1. lanthanum manganese oxide (La$_{2}$MnO$_{5}$) (#14): r2SCAN+U bulk over shear modulus 2.08, longitudinal sound speed 5.69 km/s, transverse sound speed 3.08 km/s, mean sound speed 3.44 km/s, Debye temperature 440 K, minimum lattice thermal conductivity 1.2 W/(m K)
2. AlVW2O8 (P2/c): r2SCAN+U bulk over shear modulus 2.20, longitudinal sound speed 6.96 km/s, transverse sound speed 3.70 km/s, mean sound speed 4.14 km/s, Debye temperature 564 K, minimum lattice thermal conductivity 1.7 W/(m K)
3. copper gallium silicide (Cu$_{12}$Ga$_{3}$Si) (#123): r²SCAN (remark: metallic, and in good metals electrons carry most of the heat) bulk over shear modulus 2.87, longitudinal sound speed 5.08 km/s, transverse sound speed 2.48 km/s, mean sound speed 2.79 km/s, Debye temperature 362 K, minimum lattice thermal conductivity 1.1 W/(m K)
4. Al$_{2}$Ag$_{2}$TeS$_{3}$ (#5): r²SCAN bulk over shear modulus 3.20, longitudinal sound speed 4.40 km/s, transverse sound speed 2.07 km/s, mean sound speed 2.32 km/s, Debye temperature 242 K, minimum lattice thermal conductivity 0.58 W/(m K)
5. gallium hafnium telluride (GaHf$_{2}$Te$_{4}$) (#12): r2SCAN+rVV10 (remark: metallic, and in good metals electrons carry most of the heat) bulk over shear modulus 1.48, longitudinal sound speed 2.84 km/s, transverse sound speed 1.69 km/s, mean sound speed 1.87 km/s, Debye temperature 179 K, minimum lattice thermal conductivity 0.36 W/(m K)
6. strontium niobium oxide (SrNb$_{4}$O$_{6}$) (#123): r²SCAN (remark: metallic, and in good metals electrons carry most of the heat) bulk over shear modulus 1.78, longitudinal sound speed 7.37 km/s, transverse sound speed 4.17 km/s, mean sound speed 4.64 km/s, Debye temperature 591 K, minimum lattice thermal conductivity 1.6 W/(m K)
7. lithium holmium selenide (LiHoSe$_{2}$) (#166): r²SCAN bulk over shear modulus 1.62, longitudinal sound speed 3.71 km/s, transverse sound speed 2.16 km/s, mean sound speed 2.40 km/s, Debye temperature 252 K, minimum lattice thermal conductivity 0.56 W/(m K)
8. AgMg2Nb2O8 (P-1): r²SCAN bulk over shear modulus 2.41, longitudinal sound speed 6.14 km/s, transverse sound speed 3.18 km/s, mean sound speed 3.55 km/s, Debye temperature 463 K, minimum lattice thermal conductivity 1.3 W/(m K)